DFT results

* CoNi, (001) film, about 8 Å thick ({10-11} on the underlying hexagonal axes): r²SCAN work function 4.8 eV
* Rh (Fm-3m), V substituting for Rh, 6.25% V: vdW-DF mean density of states in a window of roughly ±0.4 eV centred on E_F 1.303 states/eV per atom